DFT results

HSE06 on r2SCAN geometries gives an O atom (bonded to 2 In and 1 Zn; 3.54 Å from the defect) at interstitial H (charge -1; as a hydroxyl; nearest metals Ga at 2.4 Å, Zn at 2.8 Å, In at 2.9 Å, Ga at 3.0 Å and Ga at 3.2 Å) in amorphous InGaZnO4 of low density (5.24 g/cm³) (remark: such values missed their lab check; a learned potential made the glass; it may ionize in a larger cell; metals trap two of the electrons, and in HSE06 such forms are almost never as stable as charge +1; includes a lasting rearrangement of the glass) a ¹⁷O quadrupolar coupling constant C_Q of 4.59 MHz.